Calculated properties

- SiHMe3 adsorbed on Si(111), with one CH3 on each top Si atom, coverage 0.87 per nm², intact: HSE06-D3//r²SCAN+rVV10 (remark: not checked against measurements) adsorption energy (negative if bound) -0.31 eV
- Al(OH)F(H₂O)–NHAl(OH)₂(H₂O) + H2O (aqueous Al–N cleavage, AlN cluster model), hydrolysis in pure water, 3 additional explicit water molecules: ωB97M-V/SMD//B3LYP-D4 (remark: this method missed its lab check; the change with temperature is unreliable; the metal has fewer neighbors than in many solids, so may react far more easily than its film; the metal may hold too few waters; ωB97M-V's barriers on metals are below measured ones; forms with a further bridge, which can be much lower, were left out) effective activation Gibbs energy at 80 °C (maximum rise above the lowest preceding minimum, reactants included) 54.1 kJ/mol, log10 of the pseudo-first-order Eyring rate constant per bond in s⁻¹ at 80 °C in pure water 4.9, effective activation Gibbs energy at 160 °C (maximum rise above the lowest preceding minimum, reactants included) 63.7 kJ/mol, log10 of the pseudo-first-order Eyring rate constant per bond in s⁻¹ at 160 °C in pure water 5.3